Calculated properties

formula & space group & system & functional & remark & result \\
\hline
unmodified RuO2 (110) surface & - & ordered monolayer of the amine C6H7N (R-NH2 → RNH2*, R = phenyl), 5.1 molecules/nm², 2 per cell & rev-vdW-DF2 & this kind of calculation missed its lab check; r2SCAN+rVV10's magnetism here may be an artefact; such changes were mostly too negative; without spin, though the layer may be magnetic & WF shift vs. uncoated substrate -2.19 eV \\
amorphous gallium zinc oxide with an atomic Ga:Zn ratio of 1:1 & - & O atom (bonded to 1 Ga and 3 Zn; 3.13 Å from the defect) at an O vacancy (charge 0; the missing O was bonded to 1 Ga and 3 Zn; nearest metals Zn at 1.5 Å, Zn at 1.6 Å, Zn at 1.9 Å, Ga at 1.9 Å and Zn at 3.7 Å) & DFT (r2SCAN) & such values missed their lab check; a learned potential made the glass & oxygen-17 quadrupolar coupling C_Q 1.40 MHz; quadrupolar asymmetry parameter η_Q 0.42 \\
the reaction Ru(cymene)(chd)* → Ru(chd)* + cymene* on Ru(10-15) precovered with 5.9 O per nm² & - & 1.69 nm² cell, chd: 1,3-cyclohexadiene, cymene: p-cymene & harmonic transition-state theory on r2SCAN+rVV10//rev-vdW-DF2 & the same calculation in rev-vdW-DF2 missed its lab check on clean surfaces' barriers; the layer rearranges into a higher form than its reference, and a lower one may exist; an adsorbate's ring lies on the surface, and has nearly left its metal; an adsorbed state may be short-lived; it may split as it lands; the barrier may be far too high, as the path may not begin at the reactant's lowest pose; the search may have missed a lower arrangement of the layer; the path may rise further; only an estimate, as no saddle converged; may be too fast, as any rise to the separated fragments isn't counted & log10(k_1/s⁻¹), forward step, T = 200 °C 3.7; log10(k_1/s⁻¹), forward step, T = 300 °C 5.4; log10(k_1/s⁻¹), forward step, T = 400 °C 6.6 \\
NbAl3 & I4/mmm & Cd migration by the vacancy mechanism, on Al's site, paired with a vacancy of Al & DFT (r2SCAN) & not checked against measurements; activation energies built on it missed their lab check & barrier to migration parallel to the (001) plane 1.05 eV; upper-bound activation energy for migration in three dimensions 1.45 eV; highest transition-state energy among the impurity hops, referenced to the ground-state impurity–vacancy complex 1.05 eV \\
H-terminated Si(100)-(2×1) (one H per dimer atom) & - & band of the C-N stretch of N bonded to C and Mo (mixed with the Mo-N stretch of N bonded to C and Mo; the 3rd highest in wavenumber of 3 such; 2 modes per cell) at the reacting site after the step Si-H* + Mo(NtBu)2(NMe2)2 → Si-Mo(NtBu)2(NMe2)* + HNMe2, 1.2 nm² surface cell & DFT (PBEsol) & the product may have lower forms & average length of the bonds undergoing the stretching vibration 1.444 angstrom \\
the reaction SiH2Cl2* → SiH2Cl* + Cl* on Ni/Si-terminated NiSi(111) precovered with 8.6 CO per nm² & - & 1.16 nm² cell & r2SCAN+rVV10//rev-vdW-DF2 & not checked against measurements; the surface itself rearranges; the layer rearranges into a higher form than its reference, and a lower one may exist & reaction energy with each species adsorbed separately -0.12 eV \\
amorphous Y2O3 & - & reaction Y-O + HBr → Y-Br + H-O of one molecule with one Y-O bond, mean over 3 typical bonds & PBE0-D3(BJ) on r2SCAN+rVV10 geometries & the same calculation in r2SCAN+rVV10 missed its lab check on reaction energies; a learned potential made the glass; the search is unsure in glasses with a metal; at some sites the attacked bond doesn't fully break & net reaction energy E_rxn (reference: molecule in vacuum and empty glass matrix, negative values favorable) -0.67 eV \\
hydroxylated hexagonal La2O3(0001), with 10.0 OH per nm² & - & surface O atom (bonded to 3 La, and to Hf of the adsorbate; 0.3 Å below the adsorbate-free surface's top heavy atom) beside the adsorbed product of the step O-H* + O-Hf(C5H5)(NMe2)2* → (O)2Hf(C5H5)(NMe2)* + HNMe2 (earlier: HfCp(NMe2)3 binds at O-H and loses NMe2 as HNMe2), coverage 0.83 per nm² & HSE06 ΔSCF on r2SCAN+rVV10 geometries & its lab check passed, but had no case like this; one of several forms of this termination; the surface is metastable, as it has a lower form; the product may have lower forms; a little less sure, as it converged slowly & O 1s binding energy (referenced to the vacuum level of the adsorbate-free surface, calibrated to one measured line) 533.01 eV \\
Pt/Ag(111) (single adatom, 3% biaxial compression) & - & - & transition-state theory on r2SCAN+rVV10 & not checked against measurements; only a scale, as the barrier is under 3 kT & site-to-site jump frequency per path along the easiest direction at 25 °C 2e+11 s⁻¹; site-to-site jump frequency per path along the easiest direction at 100 °C 2.9e+11 s⁻¹; site-to-site jump frequency per path along the easiest direction at 250 °C 4.5e+11 s⁻¹; site-to-site jump frequency per path along the easiest direction at 400 °C 5.8e+11 s⁻¹ \\
tantalum disilicide & #180 & vacancy-mediated migration of Pd, Ta-substitutional, in a pair with V_Ta, rich limits at Δμ_i = 0 or zero vacancy formation energy, whichever is reached first, without other compounds & DFT (r2SCAN) & this method missed its lab check; an upper bound; diffusion in real samples may be far faster & diffusion activation energy at the equilibrium vacancy concentration under Ta-rich conditions 8.66 eV; diffusion activation energy at the equilibrium vacancy concentration under Si-rich conditions 7.28 eV \\
alpha-aluminium oxide & #167 & Zn substitutional on Al paired with a La substitutional on Al, ground-state structure at each charge state q & hybrid DFT (HSE06) & not checked against measurements & formation enthalpy change ΔH_f of the defect (q = -1, E_F = E_VBM) at -1.5% hydrostatic volumetric strain 558 meV; formation enthalpy change ΔH_f of the defect (q = -1, E_F = E_VBM) at +1.5% hydrostatic volumetric strain -548 meV; strain-induced shift in formation energy under -2% in-plane biaxial strain on (001), q = -1, E_F = E_VBM 1510 meV; strain-induced shift in formation energy under +2% in-plane biaxial strain on (001), q = -1, E_F = E_VBM -1637 meV; ΔE_form (-1% strain, uniaxial stress ∥ [100], q = -1, E_F at VBM, most stable orientation) 234 meV; ΔE_form (+1% strain, uniaxial stress ∥ [100], q = -1, E_F at VBM, most stable orientation) -322 meV \\
cobalt & #194 & [0001]-oriented step edge on the (10-10) face, (6-1-50) vicinal slab, no reconstruction, step height 1 layer, terrace width 13.5 Å, short first interlayer spacing on the terrace, second-lowest-energy step-edge termination (PBEsol), minimum coordination number 5 at Co, mean for Co sites of coordination number 8 within 2.92 Å & DFT (PBEsol) & - & outward displacement from the bulk position normal to the vicinal surface -0.08 angstrom; average change from bulk in the lengths of bonds to neighboring atoms -1.2 %; centroid of the occupied d-projected DOS with respect to E_F -2.06 eV; atomic moment μ_at 1.77 Bohr magnetons \\